DFT results

Cs1 I6 In2 La1 [No. 146], +1.6% biaxial strain in the (0001) plane, other dimensions held by r2SCAN => lowest zone-centre optic mode frequency (negative when imaginary) 20.50 1/cm, average high-frequency dielectric constant 3.881, n_avg (long-wavelength limit, mean over directions) 1.970
B3 V2 [No. 63], -2% biaxial strain in the (001) plane by MACE-MPA-0 (machine-learned potential) (remark: without LO-TO splitting) => highest phonon wavenumber at q = 0 (without LO–TO splitting) 944 1/cm
NiB [P21/m] by r²SCAN+rVV10 => calculated energy band gap 0.00 eV; vs measured: NiB (Cmcm): band gap = 0 eV (metallic, no gap)
Cu2 O2 Sr1 [No. 141], -1% uniaxial strain along [001] by PET-OMat-S (machine-learned potential) => average volume per atom 15.0 Å^3/atom
Cu2 Mg3 Zn1 [No. 65] by HSE06 => electronic density of states near the Fermi level (within about 0.2 eV) 0.243 states/eV per atom
Pd1 Pt1 Sr2 [No. 160], on the lattice of Sr2PdCu by PBEsol+DMFT => long-time d-shell moment in the paramagnet (maximum over sites) 0.033 μB, max. instantaneous d moment 0.556 μB, QP mass enhancement 1.012
chalcopyrite BeGeN2 by r2SCAN => effective mass of electrons 0.37 m_e
Ge1 Si4 Sn1 [No. 156] by vdW-DF3-opt2 => average volume per atom 22.9 Å^3/atom
Nb1 O7 Sr2 Ta1 [No. 8], -1.5% biaxial strain in the (001) plane by PBEsol => energy relative to the unstrained structure 2.407 meV per atom, mean in-plane stress (negative in compression) -1.482 GPa
Al1 Ca1 Ga1 S2 Se2 [No. 4], +0.8% biaxial strain in the (010) plane by r²SCAN+D3(BJ)-ATM => average volume per atom 24.5 Å^3/atom
NbOIBr [P1] by rVV10 => formation energy from the elements -1.74 eV atom⁻¹
Al1 Pd2 Y1 [No. 123] by PBEsol => lowest zone-centre optic mode frequency (negative when imaginary) 98.56 1/cm
Al1 As4 Ga2 Tl1 [No. 121] by HSE06 => calculated minimum direct energy gap 0.911 eV, direction-averaged hole mass mh (harmonic mean) 0.125 m_e, VRH shear modulus G 39.68 GPa, Hill Young's modulus EH 99.18 GPa, elastic tensor component C11 101.8 GPa, elastic tensor component C12 47.41 GPa
Ga4 S1 Se1 Te2 [No. 160] by r²SCAN+rVV10 => direction-averaged hole mass mh (harmonic mean) 0.307 m_e
calcium fluosilicate (CaSiF6) [No. 225] by r²SCAN+rVV10+SOC => average volume per atom 15.1 Å^3/atom
Ga3 Ge4 In1 Pt4 [No. 215] by LDA => calculated energy band gap 0.00 eV
Hg3ZnSTe3 [R3m] by LDA => elastic tensor component C44 13.50 GPa, Hill-averaged Poisson ratio 0.359, polycrystalline longitudinal sound velocity 3.099 km/s, transverse elastic wave velocity in the polycrystal 1.453 km/s, Debye characteristic temperature from elastic data 157.0 K
cadmium hafnate (CdHfO3) [No. 161] by MACE-MPA-0 (machine-learned potential) => formation energy from the elements -2.69 eV atom⁻¹
Zn2As [P4/nmm] by LDA => calculated energy band gap 0.00 eV
Ag3 Ga2 In1 S6 [No. 12] by rVV10 (remark: doubtful: it includes the strain energy of another functional's geometry) => AgGaS2–AgInS2 mixing energy (R-3m endmembers as reference) 6.328 meV per atom
Hg1 Mg3 Se3 Te1 [No. 156], +2.4% biaxial strain in the (11-20) plane by vdW-DF-cx => calculated minimum direct energy gap 0.273 eV
K2Li2SnTe4 [Fmm2], +3.6% biaxial strain in the (001) plane by PBEsol => average volume per atom 32.5 Å^3/atom
TiAu5 [Cmmm], at 10 GPa by EAM (force field) => lowest zone-centre optic mode frequency (negative when imaginary) 79.01 1/cm
Ga4 In1 P1 Sb4 [No. 160] by HSEsol => electronic density of states near the Fermi level (within about 0.2 eV) 0.029 states/eV per atom